Simulation summary

| Compound | Space group | System | Theory | Result | experimental value |
|---|---|---|---|---|---|
| elpasolite (dipotassium sodium hexafluoroaluminate) | - | -1% (111) biaxial strain | r²SCAN | lowest zone-center optical phonon frequency (negative if imaginary) 61.55 1/cm; average ε∞ 1.954; zero-frequency electronic refractive index (directional average) 1.398; optical anisotropy Δn (ne − no) 0.000 | unstrained K2NaAlF6 (elpasolite, Fm-3m): refractive index 1.376 (at 589 nm) |
| wurtzite MgS | P63mc | - | MACE-MPA-0 (machine-learned potential) | lowest zone-center optical phonon frequency (negative if imaginary) 94.35 1/cm | - |
| 2H-indium arsenide | - | - | PBEsol | lowest zone-center optical phonon frequency (negative if imaginary) 36.54 1/cm | - |
| NaBaLaTeO6 | F-43m, #216 | - | PBE | lowest zone-center optical phonon frequency (negative if imaginary) -208.3 1/cm | - |
| MnFeCo6 | P4/mmm, #123 | - | MEAM (force field) | lowest zone-center optical phonon frequency (negative if imaginary) 126.7 1/cm | - |
| VNiSi | F-43m, #216 | - | SevenNet-0 (machine-learned potential) | lowest zone-center optical phonon frequency (negative if imaginary) 223.1 1/cm | - |
| zinc tantalate | P42/mnm, #136 | - | PET-OMat-S (machine-learned potential) | lowest zone-center optical phonon frequency (negative if imaginary) 29.64 1/cm | - |
| HfSSe | P3m1 | -4.5% uniaxial strain along [0001], other dimensions held | rev-vdW-DF2 | lowest zone-center optical phonon frequency (negative if imaginary) 108.5 1/cm | - |
| Ge3SiO8 | C2, #5 | -0.8% (010) biaxial strain | PBE | lowest zone-center optical phonon frequency (negative if imaginary) 65.81 1/cm; average ε∞ 2.727; zero-frequency electronic refractive index (directional average) 1.651 | - |
| tantalum tetratelluride | P4/mcc, #124 | -2.4% (001) biaxial strain | PET-MAD-S 1.6 (machine-learned potential) | lowest zone-center optical phonon frequency (negative if imaginary) 53.62 1/cm | - |
| Li2HgSn | F-43m, #216 | - | PBEsol | lowest zone-center optical phonon frequency (negative if imaginary) 108.8 1/cm | - |
| In3Ga2P3As2 | R3m | at 2 GPa | PBEsol | lowest zone-center optical phonon frequency (negative if imaginary) 35.37 1/cm | - |
| Al2AsSb | R3m, #160 | - | PBE | lowest zone-center optical phonon frequency (negative if imaginary) 60.40 1/cm | - |
| NaHgP | P4/nmm, #129 | - | MACE-MPA-0 (machine-learned potential) | lowest zone-center optical phonon frequency (negative if imaginary) 14.40 1/cm | - |
| SnSiO4 | Cmmm, #65 | pressure: 4 GPa | MACE-MPA-0+D3(BJ) (machine-learned potential) | lowest zone-center optical phonon frequency (negative if imaginary) 123.0 1/cm | - |
| wurtzite InP | P63mc | +1% uniaxial strain along [0001] | r2SCAN+D4 | lowest zone-center optical phonon frequency (negative if imaginary) 54.14 1/cm | - |
| Cs2CuAsBr6 | P4/mmm | - | PET-OMAD-S (machine-learned potential) | lowest zone-center optical phonon frequency (negative if imaginary) 38.04 1/cm | - |
| Sn3Al | P4/mmm, #123 | - | PBEsol | lowest zone-center optical phonon frequency (negative if imaginary) 48.84 1/cm | - |
| CsCd4P3 | R-3m, #166 | - | LDA | lowest zone-center optical phonon frequency (negative if imaginary) 41.63 1/cm | - |
| MgZnO2 | R-3m | -1% uniaxial strain along [11-20] | rigid-ion Morse (force field) | lowest zone-center optical phonon frequency (negative if imaginary) 122.2 1/cm | - |
| alpha-molybdenum disilicide | I4/mmm, #139 | -1.5% (110) biaxial strain | MACE-MPA-0 (machine-learned potential) | lowest zone-center optical phonon frequency (negative if imaginary) 249.4 1/cm | - |
| SrHgPBr | Pmm2, #25 | [001] axis strained by +2%, remaining dimensions unchanged | PET-OMAD-S+D3(BJ) (machine-learned potential) | lowest zone-center optical phonon frequency (negative if imaginary) 52.52 1/cm | - |
| 2H-tungsten diselenide | P63/mmc, #194 | pressure: 1.5 GPa | PBE+D3(BJ) | lowest zone-center optical phonon frequency (negative if imaginary) 30.88 1/cm; average ε∞ 13.53 | - |
| InGa3Se2S2 | P3m1, #156 | uniaxial strain ε = +1.5% along [1-100] | PBE+D3(BJ) | lowest zone-center optical phonon frequency (negative if imaginary) 19.57 1/cm | - |